Simulation summary

- InGaPAs (P-4m2), neutral P-on-As antisite, 32-atom cell: r2SCAN+D3(BJ)-ATM computed max. energy gap near EF 0.945 eV, computed ε(lowest unoccupied) − ε(highest occupied) 0.945 eV
- Zr4YN4 (No. 87), oxygen on the nitrogen site, 1 in 16: HSEsol density of states within about 0.4 eV of the Fermi energy 0.295 states/eV per atom
- Co2Fe(11-20) surface (No. 164), 7.9 Å film: PET-OMat-S (machine-learned potential) surface energy per unit area 2.25 J m-2
- Pd4LaSe2 (No. 136), sulfur on the selenium site, 1 in 8: PBEsol density of states within about 0.4 eV of the Fermi energy 0.490 states/eV per atom
- PdY2As2 (No. 186): HSE06 density of states within about 0.4 eV of the Fermi energy 0.123 states/eV per atom
- Zr3N(11-20) surface (No. 167), 14.0 Å film: HSEsol density of states within about 0.2 eV of the Fermi energy 0.575 states/eV per atom
- Pt3ZrMg2 (No. 164), neutral vacancy on the magnesium sublattice (site 1 of 3), 36-atom cell, from the pure elements: HSE06 (remark: doubtful: it includes the strain energy of another functional's geometry) formation energy 3.03 eV
- CuAgCo2(11-20) surface (No. 160), 6.5 Å film: r2SCAN+rVV10 density of states within about 0.2 eV of the Fermi energy 0.557 states/eV per atom, degree of spin polarisation around EF -50.26 %, largest atomic spin magnetic moment 2.118 μB